{"compound": "P diffusion along the (11-24)[1-100] symmetric tilt grain boundary in hcp Ru", "method": "GGA-PBEsol", "remark": "the same calculation in r2SCAN missed its lab check", "energy change on segregation from the lowest-energy site in bulk Ru (negative if energetically favourable) [eV]": -2.22}